Simulation summary

Formula, Space group, Functional, Result
Cu13Al3(001) surface, No. 123, r2SCAN, surface energy per unit area 1.7 J m-2
RhZn6, No. 65, vdW-DF-cx, net magnetic moment μ 0.0 Bohr magnetons per atom